Computed values

| compound | case | functional | result |
|---|---|---|---|
| gaseous IrH(CO)2⁺ | doublet, cation of: dicarbonylhydridoiridium | ωB97X-D3(BJ) | distance between the iridium and hydrogen atoms 1.532 Å; central atom–ligand distance d(Ir–C) 1.984 Å; C–Ir–C angle 174 °; ∠C–Ir–H 87 ° |
| transition state for the gas-phase abstraction reaction IrH(CO)4 + CH3 → Ir(CO)4 + CH4 | doublet path | ωB97X-D3(BJ) | breaking Ir–H bond length 1.66 Å; Mayer bond order (MBO) of the Ir–H bond being broken 0.62; C-H distance (forming bond) 1.87 Å; BO_Mayer(C–H) of the forming bond 0.14 |
| gaseous IrH⁻ | doublet, anion of: iridium monohydride | ωB97X-D3(BJ) | distance between the iridium and hydrogen atoms 1.552 Å |
| metathesis reaction IrCl(CO)3 + BH3 → IrH(CO)3 + BH2Cl in the gas phase | - | ωB97X-D3(BJ) | r(Ir–H) for the bond formed in the first product 1.65 Å; Mayer bond order (MBO) of the newly formed Ir–H bond in the first product 0.78; net atomic charge of Ir in the first product by Hirshfeld partitioning -0.10 e |
| metathesis reaction IrCl3 + AlH3 → IrHCl2 + AlH2Cl in the gas phase | - | ωB97X-D3(BJ) | r(Ir–H) for the bond formed in the first product 1.54 Å; Mayer bond order (MBO) of the newly formed Ir–H bond in the first product 0.98; net atomic charge of Ir in the first product by Hirshfeld partitioning 0.21 e; interatomic distance R(Al-Cl) of the newly created bond in the second product 2.10 Å; Mayer bond index for the Al-Cl bond formed in the second product 1.18; net charge on Al in the second product from Hirshfeld population analysis 0.52 e |
| gaseous IrHF2 | - | PBE0-D3(BJ) | R(Ir-H), central atom-ligand 1.545 Å; R(Ir-F), central atom-ligand 1.830 Å; intrinsic atomic orbital charge on the central Ir 0.96 e; q(Ir) of the central atom from Bader analysis 1.12 e |
| gaseous IrH2F⁻ | doublet, anion of: fluorodihydridoiridium | ωB97X-D3(BJ) | central atom–ligand distance d(Ir–H) 1.568 Å; distance between the iridium and fluorine atoms 2.017 Å; min ∠F-Ir-H 144 °; max. bond angle F-Ir-H 145 °; H–Ir–H angle 67 ° |
| gaseous IrH(CO)⁺ | doublet, cation of: carbonylhydridoiridium | ωB97X-D3(BJ) | distance between the iridium and hydrogen atoms 1.532 Å; distance between the iridium and carbon atoms 1.840 Å; ∠C–Ir–H 85 ° |
| gaseous IrHF3 | name: trifluorohydridoiridium | ωB97X-D3(BJ) | distance between the iridium and hydrogen atoms 1.518 Å; shortest distance from the central iridium atom to a ligand fluorine atom 1.862 Å; max. central atom-ligand distance d(Ir-F) 1.877 Å; narrowest F–Ir–F angle 89 °; max. bond angle F-Ir-F 135 °; min ∠F-Ir-H 90 ° |
| gaseous IrH2F | name: fluorodihydridoiridium | ωB97X-D3(BJ) | central atom–ligand distance d(Ir–H) 1.534 Å; distance between the iridium and fluorine atoms 1.864 Å; ∠F–Ir–H 106 °; H–Ir–H angle 87 ° |